| formula | case | theory | remark | result |
|---|---|---|---|---|
| InGaZnO4 (amorphous, quench rate = 270 K/ps) | O atom (bonded to 2 In and 1 Zn; 3.57 Å from the defect) at interstitial H (charge -1; as a hydroxyl; nearest metals Ga at 2.5 Å, Zn at 2.6 Å, Ga at 2.6 Å, In at 2.8 Å and Ga at 3.0 Å) | DFT (r2SCAN) | such values missed their lab check; a learned potential made the glass; metals trap two of the electrons, and in HSE06 such forms are almost never as stable as charge +1; includes a lasting rearrangement of the glass | ¹⁷O quadrupolar coupling constant C_Q 5.93 MHz; quadrupolar asymmetry parameter ηQ 0.70 |
| indium zinc oxide (amorphous, 1 In per 1 Zn) | O atom (bonded to 2 In and 1 Zn; 3.28 Å from the defect) at an O vacancy holding two H (charge +2; as one H on metal and a hydroxyl; the missing O was bonded to 3 In and 1 Zn; nearest metals Zn at 1.9 Å, In at 2.2 Å, In at 2.2 Å, In at 2.7 Å and Zn at 3.3 Å) | LAK on r2SCAN geometries | such values missed their lab check; a learned potential made the glass; the structure isn't a minimum in HSE06 | ¹⁷O quadrupolar coupling constant C_Q 3.97 MHz |
| indium gallium oxide (amorphous, 3 In per 1 Ga) | O atom (bonded to 3 In and 1 Ga at 1.97 to 2.22 Å), defect-free, melt-quenched sample 3 | LAK on r2SCAN geometries | such values missed their lab check; a learned potential made the glass | ¹⁷O quadrupolar coupling constant C_Q -2.81 MHz |
| amorphous In-Ga-Zn oxide (In:Ga:Zn = 2:1:1) | O atom (bonded to 2 In and 1 Zn; 3.52 Å from the defect) at interstitial H (charge +1; as a hydroxyl; nearest metals Zn at 2.3 Å, Ga at 2.4 Å, Zn at 2.9 Å, Zn at 3.0 Å and In at 3.0 Å) | DFT (r2SCAN) | such values missed their lab check; a learned potential made the glass; the structure isn't a minimum in HSE06 | ¹⁷O quadrupolar coupling constant C_Q 3.73 MHz; quadrupolar asymmetry parameter ηQ 0.22 |
| amorphous indium gallium zinc oxide with an atomic ratio of In:Ga:Zn = 1:1:4 | O atom (bonded to 1 In and 3 Zn; 2.91 Å from the defect) at an O vacancy (charge 0; the missing O was bonded to 1 In, 1 Ga and 1 Zn; nearest metals Ga at 1.4 Å, Zn at 1.5 Å, In at 2.8 Å, Ga at 3.3 Å and Zn at 3.5 Å) | LAK on r2SCAN geometries | such values missed their lab check; a learned potential made the glass | ¹⁷O quadrupolar coupling constant C_Q -3.15 MHz |
| indium gallium oxide (amorphous, 2 In per 1 Ga) | O atom (bonded to 3 In and 1 Ga; 3.08 Å from the defect) at interstitial H (charge +1; as a hydroxyl; nearest metals Ga at 2.4 Å, In at 2.7 Å, Ga at 2.8 Å, Ga at 3.0 Å and In at 3.2 Å) | HSE06 on r2SCAN geometries | such values missed their lab check; a learned potential made the glass | ¹⁷O quadrupolar coupling constant C_Q 2.78 MHz |
| amorphous Ga2O3 (a-Ga2O3) | O atom (bonded to 3 Ga at 1.84 to 1.94 Å) (the higher in coupling of 2 such), defect-free, melt-quenched sample 4 | HSE06 on r2SCAN geometries | such values missed their lab check; a learned potential made the glass | ¹⁷O quadrupolar coupling constant C_Q 5.90 MHz |
| indium gallium oxide (amorphous, 1 In per 1 Ga) | O atom (bonded to 4 In; 2.71 Å from the defect) at an O vacancy (charge +2; the missing O was bonded to 3 In; nearest metals In at 1.9 Å, In at 2.3 Å, In at 2.4 Å, In at 3.1 Å and Ga at 3.2 Å) | HSE06 on r2SCAN geometries | such values missed their lab check; a learned potential made the glass | ¹⁷O quadrupolar coupling constant C_Q 2.97 MHz |
| amorphous In-Ga-Zn oxide (In:Ga:Zn = 1:3:2) | O atom (bonded to 1 In and 2 Ga at 1.86 to 2.13 Å), defect-free, quenched sample 7 | HSE06 on r2SCAN geometries | such values missed their lab check; a learned potential made the glass | ¹⁷O quadrupolar coupling constant C_Q 4.39 MHz |
| amorphous indium gallium zinc oxide with an atomic ratio of In:Ga:Zn = 1:1:2 | O atom (bonded to 1 Ga and 2 Zn at 1.80 to 1.96 Å), defect-free, melt-quenched sample 2 | r2SCAN with semicore states | such values missed their lab check; a learned potential made the glass; the sign means little, as η is near 1 | ¹⁷O quadrupolar coupling constant C_Q 4.42 MHz |
| amorphous indium gallium zinc oxide with an atomic ratio of In:Ga:Zn = 5:1:6 | O atom (neighbours Ga at 1.86 Å (which has 4 O), Zn at 1.96 Å (4 O), In at 2.15 Å (5 O), Zn at 2.29 Å (4 O); 2.83 Å from the defect) at an O vacancy (charge +2; the missing O was bonded to 1 In, 1 Ga and 2 Zn; nearest metals In at 2.2 Å, Zn at 2.6 Å, Zn at 2.8 Å, Ga at 2.9 Å and Zn at 3.0 Å) | DFT (r2SCAN) | such values missed their lab check; a learned potential made the glass; the structure isn't a minimum in HSE06 | ¹⁷O quadrupolar coupling constant C_Q 4.56 MHz; quadrupolar asymmetry parameter ηQ 0.74 |
| amorphous indium gallium zinc oxide with an atomic ratio of In:Ga:Zn = 2:1:2 | O atom (bonded to 4 In and 1 Zn; 3.76 Å from the defect) at an O vacancy holding one H (charge -1; as H on metal; the missing O was bonded to 2 Ga and 1 Zn; nearest metals Zn at 1.7 Å, Ga at 1.8 Å, Ga at 2.6 Å, Zn at 2.9 Å and In at 3.2 Å) | DFT (r2SCAN) | such values missed their lab check; a learned potential made the glass; it may ionize in a larger cell; metals trap two of the electrons, and in HSE06 such forms are almost never as stable as charge +1; includes a lasting rearrangement of the glass | ¹⁷O quadrupolar coupling constant C_Q 1.54 MHz; quadrupolar asymmetry parameter ηQ 0.65 |
| amorphous indium gallium zinc oxide with an atomic ratio of In:Ga:Zn = 4:2:3 | O atom (bonded to 2 In and 2 Zn; to 3 In and 1 Zn without the defect; 1.95 Å from the defect) at an O vacancy (charge +2; the missing O was bonded to 2 In and 1 Zn; nearest metals Zn at 2.0 Å, In at 2.4 Å, In at 2.6 Å, In at 3.1 Å and Zn at 3.1 Å) | DFT (r2SCAN) | such values missed their lab check; a learned potential made the glass | ¹⁷O quadrupolar coupling constant C_Q 2.09 MHz; quadrupolar asymmetry parameter ηQ 0.85 |
| amorphous In-Ga-Zn oxide (In:Ga:Zn = 10:1:1) | O atom (bonded to 3 In and 1 Ga; 3.63 Å from the defect) at interstitial H (charge -1; as a hydroxyl; nearest metals Zn at 2.3 Å, Ga at 2.4 Å, In at 2.6 Å, In at 2.6 Å and In at 2.9 Å) | HSE06 on r2SCAN geometries | such values missed their lab check; a learned potential made the glass; it may ionize in a larger cell; metals trap two of the electrons, and in HSE06 such forms are almost never as stable as charge +1; includes a lasting rearrangement of the glass; the sign means little, as η is near 1 | ¹⁷O quadrupolar coupling constant C_Q -1.85 MHz |
| amorphous In-Ga-Zn oxide (In:Ga:Zn = 5:1:3) | O atom (bonded to 2 In, 1 Ga and 1 Zn; 2.79 Å from the defect) at interstitial H (charge +1; as a hydroxyl; nearest metals Zn at 2.6 Å, In at 2.8 Å, Zn at 2.8 Å, In at 2.9 Å and Ga at 3.0 Å) | DFT (r2SCAN) | such values missed their lab check; a learned potential made the glass; includes a lasting rearrangement of the glass | ¹⁷O quadrupolar coupling constant C_Q -2.38 MHz; quadrupolar asymmetry parameter ηQ 0.34 |
| amorphous indium gallium zinc oxide with an atomic ratio of In:Ga:Zn = 3:1:2 | O atom (bonded to 1 In and 3 Zn; 3.07 Å from the defect) at interstitial H (charge -1; as H on metal; nearest metals Zn at 1.6 Å, Zn at 1.7 Å, Ga at 3.1 Å, In at 3.3 Å and In at 3.3 Å) | DFT (r2SCAN) | such values missed their lab check; a learned potential made the glass; usually not the lowest form at this charge | ¹⁷O quadrupolar coupling constant C_Q -2.09 MHz; quadrupolar asymmetry parameter ηQ 0.37 |